According to r²SCAN+rVV10, VS4I (P-1, No. 2) has a ⟨q_Bader⟩(V) of 1.52 e, a ⟨q_Bader⟩(S) of -0.35 e and a ⟨q_Bader⟩(I) of -0.10 e.
According to r²SCAN+U, NaEuCu2F8 (I422, No. 97) has a ⟨q_Bader⟩(Na) of 0.91 e, a ⟨q_Bader⟩(Eu) of 2.33 e, a ⟨q_Bader⟩(Cu) of 1.43 e and a ⟨q_Bader⟩(F) of -0.76 e.
At the r²SCAN+rVV10 level, Fr2SiAs2 (Ibam, No. 72) shows a ⟨q_Bader⟩(Fr) of 0.74 e, a ⟨q_Bader⟩(Si) of 1.03 e and a ⟨q_Bader⟩(As) of -1.25 e.
At the r²SCAN level, CaY3Co (C2/m, No. 12) shows a ⟨q_Bader⟩(Ca) of 0.98 e, a ⟨q_Bader⟩(Y) of 0.42 e and a ⟨q_Bader⟩(Co) of -2.25 e.
At the r²SCAN+rVV10 level, Ba2Al2Bi3 (C2/m) shows a ⟨q_Bader⟩(Ba) of 1.27 e, a ⟨q_Bader⟩(Al) of 0.94 e and a ⟨q_Bader⟩(Bi) of -1.47 e.
At the r²SCAN level, LaRhGeF (P4/nmm, No. 129) shows a ⟨q_Bader⟩(La) of 1.87 e, a ⟨q_Bader⟩(Rh) of -0.67 e, a ⟨q_Bader⟩(Ge) of -0.35 e and a ⟨q_Bader⟩(F) of -0.86 e.
At the r²SCAN level, V8Ga (I4/mmm, No. 139) shows a ⟨q_Bader⟩(V) of 0.13 e and a ⟨q_Bader⟩(Ga) of -1.02 e.
According to r²SCAN+rVV10, RbCdScCl6 (P-31c, No. 163) has a ⟨q_Bader⟩(Rb) of 0.89 e, a ⟨q_Bader⟩(Cd) of 1.24 e, a ⟨q_Bader⟩(Sc) of 2.03 e and a ⟨q_Bader⟩(Cl) of -0.69 e.
At the r²SCAN+rVV10 level, Ba6PdP (C2/m, No. 12) shows a ⟨q_Bader⟩(Ba) of 0.62 e, a ⟨q_Bader⟩(Pd) of -1.78 e and a ⟨q_Bader⟩(P) of -1.95 e.
According to r²SCAN, NaCa2LaO4 (P2/m, No. 10) has a ⟨q_Bader⟩(Na) of 0.86 e, a ⟨q_Bader⟩(Ca) of 1.54 e, a ⟨q_Bader⟩(La) of 2.00 e and a ⟨q_Bader⟩(O) of -1.48 e.
According to r²SCAN+rVV10, Rb3LaCl6 (R-3) has a ⟨q_Bader⟩(Rb) of 0.88 e, a ⟨q_Bader⟩(La) of 2.11 e and a ⟨q_Bader⟩(Cl) of -0.79 e.
According to r²SCAN, Ba3Sc2O6 (I4/mmm) has a ⟨q_Bader⟩(Ba) of 1.53 e, a ⟨q_Bader⟩(Sc) of 1.99 e and a ⟨q_Bader⟩(O) of -1.43 e.